Simulation summary

## amorphous oxide with a metal composition of In:Ga:Zn = 2:1:3, Zn atom (neighbours O at 2.01, 2.01, 2.04, 2.11 and 2.16 Å; nearest metal Zn at 2.92 Å; 2.62 Å from the defect) at interstitial H (charge +1; as a hydroxyl; nearest metals Zn at 2.3 Å, Zn at 2.5 Å, Zn at 2.5 Å, Zn at 2.6 Å and Ga at 2.8 Å)
r2SCAN results
remark: such values missed their lab check; a learned potential made the glass
⁶⁷Zn NMR quadrupolar coupling parameter C_Q: 13.7 MHz
electric-field-gradient (EFG) asymmetry η: 0.74

## a-In-Zn-O (cation ratio In:Zn = 1:3), Zn atom (bonded to 4 O; 3.93 Å from the defect) at two interstitial H from a split H2 (charge 0; as one H on metal and a hydroxyl; the metals nearest to either H are Zn at 1.6 Å, Zn at 1.7 Å, Zn at 2.5 Å, Zn at 2.5 Å and In at 2.7 Å)
r2SCAN results
remark: such values missed their lab check; a learned potential made the glass; includes a lasting rearrangement of the glass
⁶⁷Zn NMR quadrupolar coupling parameter C_Q: -15.6 MHz
electric-field-gradient (EFG) asymmetry η: 0.88

## amorphous Ga-Zn oxide (Ga:Zn = 1:2), Zn atom (bonded to 4 O at 1.91 to 2.11 Å), defect-free, quenched sample 4
LAK on r2SCAN geometries results
remark: such values missed their lab check; a learned potential made the glass
⁶⁷Zn NMR quadrupolar coupling parameter C_Q: 24.9 MHz

## amorphous In-Zn oxide (In:Zn = 1:5), Zn atom (neighbours O at 1.92, 1.94 and 1.95 Å; H at 1.71 Å; nearest metal Zn at 2.92 Å; 1.71 Å from the defect) at interstitial H (charge -1; as H on metal; nearest metals Zn at 1.7 Å, Zn at 1.7 Å, Zn at 1.7 Å, Zn at 3.3 Å and Zn at 3.4 Å)
HSE06 on r2SCAN geometries results
remark: such values missed their lab check; a learned potential made the glass; usually not the lowest form at this charge; the sign means little, as η is near 1
⁶⁷Zn NMR quadrupolar coupling parameter C_Q: 21.3 MHz
electric-field-gradient (EFG) asymmetry η: 0.95